DFT results

According to r2SCAN, Pd3HgTlPb [P-6m2] has a theoretical density of 12.01 g/cm³, a formation energy ΔE_cp relative to the most competing phases of 17 meV per atom, an energy of cohesion of 3.18 eV/atom and a DOS(E_F) of 0.54 per eV per atom.